DFT results

compound & case & functional & remark & ¹⁷O quadrupole coupling C_Q (eQV_zz/h) [MHz] & quadrupole asymmetry parameter η \\
\hline
a-InGaZnO (In:Ga:Zn = 5:1:3) & O atom (bonded to 2 In and 1 Ga; 3.15 Å from the defect) at an O vacancy holding two H (charge +2; as one H on metal and a hydroxyl; the missing O was bonded to 3 In and 1 Zn; nearest metals In at 2.1 Å, In at 2.1 Å, In at 2.6 Å, Zn at 2.7 Å and In at 3.6 Å) & r2SCAN & such values missed their lab check; a learned potential made the glass; includes a lasting rearrangement of the glass & 5.12 & 0.61 \\